Computed values

Q: What does r2SCAN + T-matrix and Boltzmann transport give for the La_Si defect in zinc-blende SiC (charge state q = 0, spin S = 1/2, defect density 1×10²⁰ cm⁻³) (remark: this method missed its lab check; leaves out scattering by the defect's spin or reorientation; may not be converged in the phonon mesh)?
A: The 300 K lattice thermal conductivity with phonon MFPs boundary-limited to 20 nm is 29.6 W m-1 K-1, the 300 K lattice thermal conductivity with phonon MFPs boundary-limited to 100 nm is 63.3 W m-1 K-1 and the 300 K lattice thermal conductivity with phonon MFPs boundary-limited to 1000 nm is 94.2 W m-1 K-1.